Computed values

Crystal & Space group & Method & Result \\
\hline
sodium silver rhodium fluoride Na$_{2}$AgRhF$_{8}$ & Cmmm & r2SCAN & average QTAIM atomic volume of Na 8.1 Å3; average QTAIM atomic volume of Ag 17.0 Å3; average QTAIM atomic volume of Rh 10.5 Å3; average QTAIM atomic volume of F 15.6 Å3 \\
LaCe$_{2}$PbSn$_{6}$ intermetallic & Cmmm & r2SCAN & 4f-projected electron count per Ce site in the occupied bands 1.2; E$_{F}$-referenced center of mass of the occupied Ce 4f partial DOS -0.47 eV; 6s-projected electron count per Pb site in the occupied bands 1.6; E$_{F}$-referenced center of mass of the occupied Pb 6s partial DOS -8.50 eV; 6p-projected electron count per Pb site in the occupied bands 2.2; E$_{F}$-referenced center of mass of the occupied Pb 6p partial DOS -2.67 eV \\
C7H5Cl2FN2O3 & P-1 & HSE06 & calculated minimum direct band gap 4.87 eV; calculated E$_{g}$^SOC 4.87 eV \\
Sc$_{3}$Ir$_{2}$Sn$_{3}$ intermetallic & P-62m & r2SCAN & unscreened Drude plasma energy 3.99 eV; minimum principal-axis bare plasma energy ħω_p,min 3.29 eV; first (lowest) plasmon energy 15.14 eV; quasi-static Q$_{LSPR}$ (−ε$_{1}$/ε$_{2}$) at 633 nm 0.13; opaque-surface solar absorptance α$_{sol}$ 39 %; visible light transmittance of a 10 nm film 26 % \\
potassium praseodymium oxide KPrO$_{2}$ & R-3m & r2SCAN & 3p-projected electron count per K site in the occupied bands 6.0; centroid of the occupied K 3p PDOS (E$_{VBM}$ = 0) -12.19 eV; 5d-projected electron count per Pr site in the occupied bands 1.3; centroid of the occupied Pr 5d PDOS (E$_{VBM}$ = 0) -1.38 eV; 2p-projected electron count per O site in the occupied bands 5.0; centroid of the occupied O 2p PDOS (E$_{VBM}$ = 0) -0.85 eV \\
Ba2PtCu6Ga & R-3m & r2SCAN & unscreened Drude plasma energy 3.27 eV; minimum principal-axis bare plasma energy ħω_p,min 3.22 eV; first (lowest) plasmon energy 10.20 eV; quasi-static Q$_{LSPR}$ (−ε$_{1}$/ε$_{2}$) at 633 nm 0.39; opaque-surface solar absorptance α$_{sol}$ 43 %; visible light transmittance of a 10 nm film 31 % \\
ZrCu$_{3}$Zn$_{9}$ intermetallic & C2/m & r2SCAN & average QTAIM atomic volume of Zr 15.8 Å3; average QTAIM atomic volume of Cu 13.0 Å3; average QTAIM atomic volume of Zn 14.0 Å3 \\
CaPt2ZnAl & I-4m2 & r2SCAN & nearest-neighbour bond length d(Pt–Al) 2.53 Å; nearest-neighbour bond length d(Pt–Zn) 2.53 Å; nearest-neighbour bond length d(Ca–Pt) 3.14 Å \\
Zn$_{3}$Te$_{2}$Se & Cc & r²SCAN+rVV10 & stiffness coefficient c$_{46}$ -9.2 GPa \\
scandium neptunium bromide ScNpBr$_{6}$ & C2/m & r²SCAN+rVV10 & effective mass of electrons 1.30 m_e \\
LaNiPdGa intermetallic & P-6m2 & r2SCAN & L* 79; CIELAB red-green coordinate a* -5; b* value 7; metric chroma C*$_{ab}$ 9 \\
TiVCu$_{4}$Al$_{2}$ intermetallic & P4/mmm & r2SCAN & site-averaged V spin moment (incl. induced contributions) 1.8 μB \\
barium cobalt fluoride Ba$_{4}$Co$_{6}$F$_{19}$ & C2 & r²SCAN+U & spin splitting between the valence band edges 2.23 eV; energy of the other spin channel's band edge above the conduction band minimum 0.02 eV \\
CoGeS & P2$_{1}$/c & r2SCAN & stiffness coefficient c$_{46}$ -23.5 GPa \\
Ti$_{4}$Zn$_{5}$Al$_{2}$ intermetallic & P2/m & r2SCAN & mean net atomic charge of Ti from Bader analysis 0.99 e; mean net atomic charge of Zn from Bader analysis -0.68 e; mean net atomic charge of Al from Bader analysis -0.27 e \\
Ba$_{3}$Au$_{2}$Al$_{2}$ intermetallic & Immm & r2SCAN & modulus of elasticity in shear 9.2 GPa; Young's modulus 25.5 GPa; Poisson's ratio ν 0.38; mass per unit volume 6.28 g/cm^3; bulk modulus 35.3 GPa; Ranganathan–Ostoja-Starzewski anisotropy index 1.7 \\